Calculated properties

| Formula | Space group | Case | Method | Remark | Apparent carrier conc. n_Hall at 295 K (from magnitude of avg. R_H) [×10²² cm⁻³] | Hall-effect mobility at 295 K per nm of carrier mean free path [cm2/V·s] |
|---|---|---|---|---|---|---|
| Cu4Hf3Si4 | No. 71 | crystal structure from r²SCAN, cell edges a, b, c in order of increasing length | HSE06 + Boltzmann transport with a constant mean free path | the same calculation in r2SCAN missed its lab check | 2.55 | 1.33 |
| Zr3O | R32 | r2SCAN structure | PBEsol + Boltzmann transport with a constant mean free path | the same calculation in r2SCAN missed its lab check; so anisotropic that a polycrystal's value can lie far from the mean | 8.05 | 0.208 |
| AlZr2 | No. 140 | r²SCAN geometry | r2SCAN + Boltzmann transport with a constant mean free path | this method missed its lab check; the bands' parts of the mean Hall coefficient nearly cancel, so unequal scattering could change even its sign | 4.33 | 1.12 |
| TiAl3-type Pd3Ta | - | r²SCAN geometry | PBEsol + Boltzmann transport with a constant mean free path | the same calculation in r2SCAN missed its lab check | 3.32 | 1.25 |
| IrY3 | No. 62 | at the r2SCAN equilibrium geometry, lattice constants ordered c < a < b | PBEsol + Boltzmann transport with a constant mean free path | the same calculation in r2SCAN missed its lab check | 6.28 | 0.302 |
| Ni3Sn2 | Pnma | r2SCAN structure, axes b < a < c | r2SCAN + SOC + Boltzmann transport with a constant mean free path | the same calculation in r2SCAN missed its lab check | 4.23 | 1.00 |
| Lu6MoSb2 | No. 189 | r²SCAN geometry | HSE06 + Boltzmann transport with a constant mean free path | the same calculation in r2SCAN missed its lab check; without dispersion, so weakly bound layers or chains may lie too far apart; so anisotropic that a polycrystal's value can lie far from the mean | 0.131 | 3.45 |
| Al12Mo | No. 204 | r²SCAN geometry | HSE06 + Boltzmann transport with a constant mean free path | the same calculation in r2SCAN missed its lab check | 1.07 | 2.53 |
| In3Pd5 | No. 55 | at the r2SCAN equilibrium geometry, lattice constants ordered c < a < b | LAK + Boltzmann transport with a constant mean free path | the same calculation in r2SCAN missed its lab check; the mean Hall coefficient's sign depends on the scattering that is assumed | 3.23 | 1.25 |
| NiPPd | No. 189 | r²SCAN geometry | r2SCAN + SOC + Boltzmann transport with a constant mean free path | the same calculation in r2SCAN missed its lab check | 5.36 | 0.913 |
| hcp Hf | P63/mmc | r2SCAN structure | HSE06 + Boltzmann transport with a constant mean free path | the same calculation in r2SCAN missed its lab check | 3.69 | 1.14 |
| BaSn2Zn2 | No. 129 | r²SCAN geometry | r2SCAN + SOC + Boltzmann transport with a constant mean free path | the same calculation in r2SCAN missed its lab check; may not be converged; so anisotropic that a polycrystal's value can lie far from the mean | 1.07 | 2.35 |
| BaPb | Cmcm | r2SCAN structure, axes c < a < b | r2SCAN + Boltzmann transport with a constant mean free path | this method missed its lab check; so anisotropic that a polycrystal's value can lie far from the mean | 0.259 | 3.99 |
| CsCl-type AlY | - | r²SCAN geometry | LAK + Boltzmann transport with a constant mean free path | the same calculation in r2SCAN missed its lab check | 2.16 | 1.14 |
| klockmannite CuSe | P63/mmc | r2SCAN structure | r2SCAN + Boltzmann transport with a constant mean free path | this method missed its lab check; so anisotropic that a polycrystal's value can lie far from the mean | 1.08 | 2.36 |
| SrAuCd | Pnma | r2SCAN structure, axes b < a < c | r2SCAN + Boltzmann transport with a constant mean free path | this method missed its lab check | 5.86 | 0.568 |